With r²SCAN+rVV10, we obtain for Cr on W's site in free-standing monolayer 2H-WTe2 (remark: such values missed their lab check) a transition level above valence band (0/-1) of 0.97 eV, a transition level below conduction band (0/-1) of 0.20 eV, a transition level relative to the vacuum level (0/-1) of -3.90 eV, a transition level above valence band (-1/-2) of 1.71 eV, a transition level below conduction band (-1/-2) of -0.53 eV and a transition level relative to the vacuum level (-1/-2) of -3.17 eV. With r²SCAN on r²SCAN+rVV10 geometries, we obtain for one H2 molecule in Si-rich a-SiN:H with 13 at.% H (Si52N56H16 model) (energetically preferred site in one glass model, centered 2.73 Å from the nearest atom of the unperturbed network, closest approach H–H at 2.65 Å) (remark: not checked against measurements; the glass is a bond-switching model) a solution energy (from the free gas, negative if bound) of -0.04 eV. With HSE06 on r²SCAN geometries, we obtain for an O atom (bonded to 4 Zn; 2.70 Å from the defect) at interstitial H (charge +1; as a hydroxyl; nearest metals Zn at 2.3 Å, Zn at 2.5 Å, Zn at 2.5 Å, Zn at 2.6 Å and Zn at 2.7 Å) in amorphous Ga-Zn mixed oxide with a molar Ga-to-Zn ratio of 1:5 (remark: such values missed their lab check; a learned potential made the glass) a quadrupole coupling C_Q of ¹⁷O of -1.14 MHz. With RPBE//rev-vdW-DF2, we obtain for the reaction Ir(EtCp)(cod)* → Ir(cyclo[C(CHCH3)CHCHCHCH])(cod)* + H* on Ir(211) precovered with 1.1 (EtCp) per nm² (1.82 nm² cell, cod: 1,5-cyclooctadiene) (remark: the layer rearranges into a higher form than its reference, and a lower one may exist; the search may have missed a lower arrangement of the layer; the clean surface was searched harder than the layer) an energy of the transition state less that on the clean surface, both relative to the gas of 0.97 eV. With r²SCAN+rVV10//rev-vdW-DF2, we obtain for Ti(N(CH3)2)4 adsorbed on Si/Ti-terminated Ti5Si3(0001) (remark: the same calculation in rev-vdW-DF2 missed its lab check on binding energies; run without spin, with rev-vdW-DF2's change with spin added) a harmonic free energy of adsorption at 10 Pa (200 °C) of -1.66 eV, a harmonic free energy of adsorption at 10 Pa (300 °C) of -1.27 eV and a harmonic free energy of adsorption at 10 Pa (400 °C) of -0.90 eV. Calculations on the reaction Ru(CH2CHCHCH2)(PhEt)* → Ru(PhEt)* + CH2CHCHCH2* on Ru(0001) precovered with 1.3 PhEt per nm² (1.59 nm² cell, PhEt: ethylbenzene) with harmonic transition-state theory on RPBE//rev-vdW-DF2 (remark: the barrier may be far too high, as the path may not begin at the reactant's lowest pose; DFT didn't follow the whole path; may be too fast, as any rise to the separated fragments isn't counted) yield a log10 of the reaction probability per collision from the gas (300 °C, if the layer doesn't block it) of -20.3. With transition-state theory on RPBE with r²SCAN+rVV10's prefactor, we obtain for a single N atom adsorbed on Ag(100) (remark: the same calculation in r2SCAN+rVV10 missed its lab check on barriers) a rate per path of hopping in the easiest direction (25 °C) of 0.50 s⁻¹, a rate per path of hopping in the easiest direction (100 °C) of 210 s⁻¹, a rate per path of hopping in the easiest direction (250 °C) of 200000 s⁻¹ and a rate per path of hopping in the easiest direction (400 °C) of 9.1e+06 s⁻¹. Calculations on an oxygen interstitial in Pt2Al3 [P-3m1] (displacing one Pt atom from its lattice site) with DFT (PBEsol) (remark: not checked against measurements; a lower pair with a displaced host atom isn't counted) yield a formation energy relative to that of O's most stable site (extreme Pt-rich limit, where a native defect costs no energy) of 0.00 eV, a formation energy relative to that of O's most stable site (extreme Al-rich limit, where a native defect costs no energy) of 1.64 eV and a formation energy relative to that of O's most stable site (chemical potentials midway between their two extremes) of 0.51 eV. With rev-vdW-DF2, we obtain for the reaction MoCp2Cl2* + O* → Mo(cyclo[CCHCHCHCH])CpCl2* + OH* on Mo(110) precovered with 9.1 O per nm² (simulation cell of 1.75 nm² in the surface plane) (remark: this method missed its lab check on clean surfaces' barriers; the barrier may be far too high, as the path may not begin at the reactant's lowest pose) an activation barrier from the separately adsorbed reactants of 1.65 eV. Calculations on sphalerite-structure ZnO:(Li,Ga) with 16.7 at.% Li and 16.7 at.% Ga relative to all cations (cell and ions relaxed to zero stress, single Zn32Li8Ga8O48 SQS cell) with r²SCAN+rVV10 yield a mean Bader charge of Zn of 1.27 e, a mean Bader charge of Ga of 1.90 e, a mean Bader charge of Li of 0.89 e and a mean Bader charge of O of -1.31 e. With r²SCAN+rVV10//rev-vdW-DF2, we obtain for the AlH3(N(CH3)3) adsorption complex on Al/Rh-terminated RhAl(110) with 3.0 PF3/nm² pre-adsorbed (simulation cell of 1.01 nm² in the surface plane) (remark: the same calculation in rev-vdW-DF2 missed its lab check on clean surfaces; it may split as it lands) a change in adsorption energy from the clean surface (positive if weaker) of 0.14 eV. Calculations on a tin interstitial in rutile GeO2 [P42/mnm] (in the lowest-lying minimum on its diffusion path) with r2SCAN meta-GGA (remark: not checked against measurements) yield a lowest principal value of the elastic dipole (positive if it expands the crystal) (charge +4, Fermi level at the valence band top) of 36.7 eV, a middle principal value of the elastic dipole (positive if it expands the crystal) (charge +4, Fermi level at the valence band top) of 37.6 eV and a highest principal value of the elastic dipole (positive if it expands the crystal) (charge +4, Fermi level at the valence band top) of 60.7 eV. With PBEsol on HSE06 geometries, we obtain for the complex formed by lithium on the zinc site and a zinc-on-gallium antisite defect in InGaZnO4 [P2/m] (Ga and Zn ordered in rows, charge -1, spin 1/2, about C1 symmetry, nucleus: Li with 4 O at 1.95 to 1.99 Å, part of the defect, 1.95 Å from the atom with the most spin) an isotropic ⁷Li hyperfine coupling a of -2.65 MHz, an axial ⁷Li hyperfine coupling b (A∥ = a + 2b) of 2.10 MHz, a quadrupole coupling eQVzz/h of ⁷Li of -0.03 MHz and a net spin on the atom (in its Voronoi cell) of -0.004 electrons. Calculations on an O atom (bonded to 2 Ga and 1 Zn; 2.83 Å from the defect) at interstitial H (charge -1; as H on metal; nearest metals Ga at 1.6 Å, Ga at 2.5 Å, Ga at 2.9 Å, Ga at 3.0 Å and Ga at 3.2 Å) in amorphous Ga-Zn mixed oxide with a molar Ga-to-Zn ratio of 2:1 with r2SCAN meta-GGA (remark: such values missed their lab check; a learned potential made the glass; usually not the lowest form at this charge) yield a quadrupole coupling C_Q of ¹⁷O of 6.06 MHz and a field-gradient asymmetry η of 0.34. Calculations on a Si dangling bond (backed by three O) with added NH2 near the interface of SiO2 on Si(110) (4.3 Å into the amorphous SiO2 from interface 2) with r2SCAN meta-GGA (remark: one site in one model; the site was built around H, so may be tight; a lower structure may be missing; not checked against measurements) yield a passivation reaction energy (negative if exothermic) exchanging atoms with N2 molecules and H2 molecules (Fermi level at mid-gap of Si) of -3.30 eV and a passivation reaction energy (negative if exothermic) from NH3, releasing 1/2 H2 (Fermi level at mid-gap of Si) of -2.31 eV. With HSE06 hybrid DFT, we obtain for C_i near the Al2O3/4H-SiC(0001) interface (3.6 Å into the 4H-SiC from interface 2, the C face, (000-1), of 4H-SiC against Al2O3, bonded to 1 C + 3 Si at charge +2, bonded to 1 C + 3 Si at charge -2) (remark: one site in one model; a metastable level; includes a wider rearrangement of the stack; not converged with the cell's size; this method missed its lab check; includes rebonding) a vertical level above valence band of 4H-SiC (charge +2 to +1) of 1.93 eV, a relaxation energy after the vertical transition (charge +2 to +1) of 0.66 eV, a vertical level above valence band of 4H-SiC (charge +1 to +2) of -0.11 eV, a relaxation energy after the vertical transition (charge +1 to +2) of 1.38 eV and a mass-weighted displacement ΔQ between the charge states (+2/+1) of 5.6 amu^½ Å.